Simulation summary

According to DFT-PBE, the zirconium tungsten silicide ZrWSi$_4$ (space group C2/m, monoclinic) (using the NbWSi$_4$ cell parameters) has an average DOS within approximately ±0.2 eV of the Fermi level of 0.318 states/eV per atom.